DFT results

1. half-Heusler TiPtGe in F-43m: HSEsol (remark: without LO-TO splitting) highest zone-center phonon frequency 260 cm-1
2. Se3SiTl2 in No. 2, temperature: 300: Boltzmann equation in PBEsol mean width of the phonons, as a share of their frequency, at 300 K by the Boltzmann equation in PBEsol 13.88 %
3. diopside (CaMgO6Si2) in No. 15: r2SCAN electronic permittivity 2.85, lowest optical vibration at Γ 114 cm⁻¹, highest vibration at Γ, with the longitudinal shift 1136 cm⁻¹
4. CdCu2S3SeSi in No. 8: derived from AMSET without the carriers' screening of phonons (r²SCAN's bands fitted to HSE06's, with spin-orbit coupling), and from the phonons' Boltzmann equation (r²SCAN) peak figure of merit with electrons at 600 K for the lattice scaled from 300 K 0.151
5. MgMo2O4 in Fd-3m: r²SCAN+U theoretical Kane energy of the transition across the least direct gap 0.01 eV, theoretical height of the onset of absorption above the band gap 0.42 eV, birefringence at 589 nm 0.011, refractive index at 589 nm 2.21
6. Ba8Pt5 in Amm2: r2SCAN ratio of the second-greatest to the greatest of the three principal plasma energies 0.88, share of sunlight that a flat surface absorbs 55 %, transmittance of daylight through a film 10 nm thick 59 %, plasmonic quality −ε1/ε2 at 633 nm 0.02, reflectance at 633 nm 35 %, contrast of the reflectance between polarisations at 633 nm 9 points
7. AgHg2BSe4 in I-4, (110) surface: r2SCAN surface energy 0.25 J/m2
8. trigonal LiNbO3: Boltzmann equation in r²SCAN share of the lattice thermal conductivity that is tunnelling between modes at 300 K by the Boltzmann equation in r2SCAN 10.31 %, ratio of the best direction's lattice thermal conductivity to the worst's at 300 K by the Boltzmann equation in r2SCAN 1.36, lattice thermal conductivity in its worst direction at 300 K by the Boltzmann equation in r2SCAN 4.08 W/(m K), mean width of the phonons, as a share of their frequency, at 300 K by the Boltzmann equation in r2SCAN 3.03 %, mean lattice thermal conductivity in r2SCAN at 300 K 4.56 W/(m K); vs experiment: thermal conductivity = 4.18 W/(m K)